Calculated properties

HSE predicts that a chemically disordered alloy of Cd$_{0.633}$Mg$_{0.367}$CN$_2$ (space group R-3m) has a calculated band gap with spin-orbit coupling of 3.89 eV.
HSE predicts that a random alloy of Hf0.257Zr0.743S2 (space group P-3m1) has a calculated band gap with spin-orbit coupling of 1.70 eV, a least direct gap at the points calculated of 2.45 eV and a calculated gap bowing of 0.09 eV.